N₂H₄* → NH₂NH* + H* on Ir(211) precovered with 1.8 CH₂CHCH₂/nm², 1.09 nm² cell | harmonic transition-state theory on rev-vdW-DF2 (remark: this method missed its lab check on clean surfaces' barriers) | log10(kf/s⁻¹) at 200 °C: 9.0 | log10(kf/s⁻¹) at 300 °C: 9.7 | log10(kf/s⁻¹) at 400 °C: 10.2 | log₁₀(k_−1/s⁻¹), reverse step, per site with θ = 1 for each reacting adsorbate, T = 300 °C: 2.2
the reaction NiCp(NO)* → Ni(Cp)* + NO* on Al/Ni-terminated NiAl(110) precovered with 22.4 Ni per nm², 0.94 nm² cell | harmonic transition-state theory on RPBE//rev-vdW-DF2 (remark: the surface itself rearranges; the layer rearranges into a higher form than its reference, and a lower one may exist; an adsorbed state may be short-lived; may be too fast, as any rise to the separated fragments isn't counted) | log10(kf/s⁻¹) at 200 °C: 1.8 | log10(kf/s⁻¹) at 300 °C: 3.6 | log10(kf/s⁻¹) at 400 °C: 4.9